First-principles data

At the DD-PBE0 on HSE06 geometries level, a nitrogen vacancy neighboring an yttrium-on-aluminum substitution in w-AlN (charge -2, spin 1/2, about Cs symmetry, nucleus: Al with 4 N at 1.86 to 1.90 Å, 5.3 Å from the atom with the most spin, mean of 2 alike) (remark: the isotropic part lacks core polarization) shows an isotropic component of the aluminum-27 hyperfine interaction of 36.4 MHz and a ²⁷Al anisotropic hyperfine constant b (A∥ = a + 2b) of 2.14 MHz.